DFT results

formula	symmetry	system	theory	remark	density of states within about 0.4 eV of the Fermi level [states/eV per atom]
monoclinic Ti$_{10}$B$_5$CSi$_4$	Pm	-	DFT-r2SCAN	-	0.438
rhombohedral Pd$_4$SrO$_8$	R$\bar{3}$m	+1.5% (0001) biaxial strain	AM05	doubtful: the average over energy may be far from the value at the Fermi level itself, and can even change the other way	0.771